| Compound | Space group | System | Functional | Remark | Result |
|---|---|---|---|---|---|
| the reaction N(CH3)2* → CH3NCH2* + H* on Si-terminated hexagonal MoSi2(10-11) | - | - | optB88-vdW//rev-vdW-DF2 | the same calculation in rev-vdW-DF2 missed its lab check | activation barrier from the adsorbed reactant 1.04 eV |
| Si₀.₅Ge₀.₅(100)-(2×1) with one Cl per dimer atom | - | etch step Cl(g) → Cl (on its neighbour Si), with the surface's Ge-Si parted (the first reaction of Cl• near the Ge-Si dimer bond of (*Si)2(*SiCl)GeCl), at a site where one Si atom starts bonded to Cl at 2.04, Ge at 2.38, Ge at 2.39, Ge at 2.46 Å, 1.22 nm² cell | r²SCAN+rVV10 | one random arrangement of the alloy; without the halogen atom's spin-orbit coupling | zero-point correction to the adsorption energy before reaction 0.01 eV |
| a-InGaZnO (In:Ga:Zn = 2:3:1) | - | In atom (neighbours O at 2.08, 2.11, 2.12, 2.13 and 2.20 Å; nearest metal Zn at 3.06 Å; 3.22 Å from the defect) at an O vacancy (charge +1; the missing O was bonded to 1 In and 2 Ga; nearest metals Ga at 1.9 Å, In at 2.6 Å, Ga at 2.8 Å, In at 3.2 Å and Ga at 3.5 Å) | HSE06 on r²SCAN geometries | a learned potential made the glass; it may ionize in a larger cell; this form is never the stable one in HSE06 | net s spin on the atom (in its PAW sphere) 0.005 electrons; net p spin on the atom (in its PAW sphere) 0.000 electrons; net d spin on the atom (in its PAW sphere) 0.000 electrons |
| TaN | P6̄m2, no. 187 | WC-type structure, in compression along [10-10], other stresses relaxed | r2SCAN | - | true compressive stress (at 12% compressive strain) 86.7 GPa; true compressive stress (at 14% compressive strain) 99.5 GPa; true compressive stress (at 16% compressive strain) 108.0 GPa; true compressive stress (at 16.6% compressive strain) 109.0 GPa; true compressive stress (at 18% compressive strain) 105.9 GPa; true compressive stress (at 20% compressive strain) -2.33 GPa |
| SiF₂(ads) on a-Al₂O₃, OH site density 7.2 /nm² | - | coverage 0.90 per nm², intact | r²SCAN+rVV10 | one small patch, and a learned potential made the glass; the surface is metastable, as it has a lower form; a bond of the surface opens | net Bader charge on the adsorbate -0.03 e; vacuum level shift on adsorption 0.25 eV |
| Ta-doped 2H-MoS₂ (P63/mmc, 12.5% of Mo sites substituted, 2.3×10²¹ cm⁻³) | - | bulk layered crystal, periodic array of neutral dopants, at the undoped r2SCAN+rVV10 lattice, no spin-orbit coupling | r²SCAN on r²SCAN+rVV10 geometries | not checked against measurements | number of free holes per dopant 1 |
| amorphous InGaZnO₄ | - | O atom (neighbours Zn at 1.95 Å (which has 4 O), Zn at 1.98 Å (3 O), In at 2.08 Å (5 O), Zn at 2.23 Å (5 O); 2.74 Å from the defect) at an O vacancy holding one H (charge -1; as H on metal; the missing O was bonded to 2 In, 1 Ga and 1 Zn; nearest metals In at 1.6 Å, In at 2.0 Å, Zn at 2.2 Å, Ga at 3.3 Å and Ga at 3.4 Å) | r2SCAN | not checked against measurements; a learned potential made the glass; metals trap two of the electrons, and in HSE06 such forms are almost never as stable as charge +1; without the cell's charged background, about 0.2 eV higher per unit of positive charge; with the core hole its sign may differ | initial-state O 1s binding-energy shift (relative to its element's mean in the defect-free film) -0.20 eV; initial-state O 1s binding-energy shift (relative to the same atom without the defect) 0.48 eV |
| amorphous In-Ga oxide (In:Ga = 1:1) | - | In atom (bonded to 5 O at 2.13 to 2.34 Å), defect-free, quenched sample 3 | r2SCAN | such values missed their lab check, which had only other elements; a learned potential made the glass | quadrupole coupling C_Q of ¹¹⁵In 286 MHz; field-gradient asymmetry η 0.62 |
| reaction Ru(hfac)2(CO)2* → Ru(CF3C(O)CC(CF3)O)(hfac)(CO)2* + H* on Ru(0001) | - | hfac: hexafluoroacetylacetonate | harmonic transition-state theory on r²SCAN+rVV10//rev-vdW-DF2 | the same calculation in rev-vdW-DF2 missed its lab check on barriers | log10 of the forward rate constant in s⁻¹ (200 °C) 1.6; log10 of the forward rate constant in s⁻¹ (300 °C) 3.7; log10 of the forward rate constant in s⁻¹ (400 °C) 5.1; log10 of the backward rate constant in s⁻¹ (300 °C, per site at unit coverages) -7.6; log10 of the reaction probability per collision from the gas (300 °C) 0.0 |
| α-NbO₂ | I4₁/a, no. 88 | P interstitial | r2SCAN | this charge state isn't settled | distance from the P atom to its nearest neighbour, O (charge +1) 1.68 Å; distance from the P atom to its nearest neighbour, O (charge -1) 1.83 Å; distance from the P atom to its nearest neighbour, Nb (charge -2) 2.39 Å; distance from the P atom to its nearest neighbour, O (charge -3) 2.38 Å |
| Al(CH3)3 adsorbed on Mo(110) precovered with 3.6 CH3 per nm² | - | 1.12 nm² cell | RPBE//rev-vdW-DF2 | the same calculation in rev-vdW-DF2 missed its lab check on clean surfaces; an adsorbed state may be short-lived | change in adsorption energy from the clean surface (positive if weaker) 0.62 eV |
| the gas-phase dissociative ionization e⁻ + Ga(tBu)3 → Ga(tBu)2 + tBu⁺ + 2 e⁻ | - | - | B2GP-PLYP-D3(BJ)//ωB97X-D3(BJ) | not checked against measurements | thermochemical threshold energy at 0 K 9.28 eV |
| germanium-doped tetragonal-phase ZrO₂ (P42/nmc), doping level 9.38% of cation sites | - | stress-free, one quasi-random Zr29Ge3O64 cell | PBEsol | not checked against measurements; the cell is held, and may deform if free | mean optical permittivity 5.50 |
| AlN | F4̄3m, no. 216 | intrinsic stacking fault on (111), repeated every 50 Å | HSE06 on r²SCAN geometries | - | calculated band gap narrowing 0.163 eV; valence band edge relative to the perfect crystal's 0.140 eV; conduction band edge relative to the perfect crystal's -0.023 eV; calculated band gap without the fault 4.544 eV |
| halite-type AlN with chromium replacing 8.33% of the host cations | - | stress-free, one quasi-random Al44Cr4N48 cell | r²SCAN+rVV10 | this method missed its lab check; an electronic state is unsure | energy relative to the wurtzite phase 144.6 meV per formula unit |
| F⁻-assisted aqueous reaction Si(NH₂)₃-NH₂ + H2O (Si–N cleavage, silicon nitride cluster model) | - | 3 further explicit waters, etchant at 1 mol/L, associative path | ωB97M-V/C-PCM//B3LYP-D4 | this method missed its lab check; ωB97M-V's Si-N barriers are far below those from measured etch rates | Gibbs energy barrier at 25 °C (largest rise from the reactants or any minimum reached first) 102.6 kJ/mol; log10 of the Eyring rate per bond in s⁻¹ (25 °C, 1 mol/L of etchant) -5.2 |
| otherwise clean GaAs(001)-c(4×4)α | - | reaction PH3(g) + CH3* → PH2* + CH4(g) (exchange with a surface group; the molecule's H atom bonds to the surface group's C atom, and the rest of the molecule stays on the surface) at a surface Ga atom, a neighbouring As bears H, the dimer is the middle one of its block, 1.28 nm² cell | HSE06-D3(BJ)//r²SCAN+rVV10 | not checked against measurements | adsorption energy before reaction (negative if bound) -0.80 eV; reaction energy (from the separated reactants to the separated products) 0.13 eV; reaction energy (from the separated reactants to the adsorbed products, before desorption) -0.10 eV; desorption energy of the gaseous product 0.23 eV |
| gas-phase EI fragmentation ZnH(NiPr₂) + e⁻ → [NiPr₂]⁺ (rearrangement ion) + ZnH + 2e⁻ | - | - | ωB97M-V//ωB97X-D3(BJ) | not checked against measurements | thermochemical threshold energy at 0 K 8.19 eV |
| quartz (SiO₂) | P3₂21, no. 154 | Cu interstitial, charge +2, spin 1/2, about C1 symmetry, nucleus: O with 2 Si at 1.65 to 1.67 Å and 1 Cu at 2.23 Å, 2.23 Å from the atom with the most spin | r²SCAN on HSE06 geometries | - | net spin on the atom (in its Voronoi cell) 0.048 electrons |
| (0001)-oriented β-Si₃N₄ covered by NH₂ and NH species at respective areal densities of 6.0 and 6.0 per nm² | - | etch step (*N)2(*NH)Si(SH) + H2O(g) → (*N)2(*NH)Si(OH) + H2S(g) (H2O replacing SH), 1.50 nm² cell | transition-state theory on HSE06-D3(BJ)//r²SCAN+rVV10 with a ωB97M-V cluster correction | r2SCAN+rVV10 missed its lab check on barriers; a higher saddle may lie on the way | log10 of the rate of crossing the barrier in s⁻¹ (from the gas at 1 Torr, per free site, 25 °C) -23.6; log10 of the rate of crossing the barrier in s⁻¹ (from the gas at 1 Torr, per free site, 250 °C) -12.7; log10 of the rate of crossing the barrier in s⁻¹ (from the gas at 1 Torr, per free site, 600 °C) -6.8; log10 of the rate constant of crossing the barrier in s⁻¹ (from the adsorbed state, 25 °C) -19.3; log10 of the rate constant of crossing the barrier in s⁻¹ (from the adsorbed state, 250 °C) -6.1; log10 of the rate constant of crossing the barrier in s⁻¹ (from the adsorbed state, 600 °C) 0.8 |
| H-terminated 4H-SiC(0001) with bilayer steps | - | reaction CH3(g) + H* → CH4(g) (abstraction by a radical) at a surface C atom at a step's edge, 2.62 nm² cell | r²SCAN+rVV10 | - | C-H distance at the transition state (a bond that the reaction forms) 1.41 Å; C-H distance at the transition state (a bond that the reaction breaks) 1.32 Å; lower bound on the transition state's imaginary frequency 1544 cm-1 |
| Si₂N₂O/Si(001) interface with a nearby nitrogen vacancy | - | 0.4 Å into the Si from interface 2, at a site bonded to 3 Si, Fermi level at the VBM of Si, against N2 molecules | HISS | one site in one model; the carrier is trapped on other atoms nearby; not checked against measurements | formation energy (charge +2) 1.48 eV |
| Hf_i near the m-HfO₂(001)/a-SiO₂ interface | - | 1.1 Å into the amorphous SiO2 from interface 2, bonded to 5 O at charge +4, bonded to 6 O at charge -2 | HSE06 | one site in one model; the defect moves or rebonds away from this site; this method missed its lab check | isotropic Si-29 hyperfine coupling of the atom with the most spin (charge state -1) -186.1 MHz |
| MgO | - | Clᵢ diffusion, path: the lowest for long-range travel, charge +1 | HSE06 | not checked against measurements | migration barrier 2.21 eV; migration volume (positive if pressure raises the barrier) -1.0 Å³; slope of the migration barrier with tensile biaxial strain in the (001) plane (minimum over orientations) -137 meV/%; slope of the migration barrier with tensile biaxial strain in the (001) plane (maximum over orientations) 90 meV/%; slope of the migration barrier with tensile strain under uniaxial stress along [110] (minimum over orientations) -130 meV/%; slope of the migration barrier with tensile strain under uniaxial stress along [110] (maximum over orientations) 43 meV/% |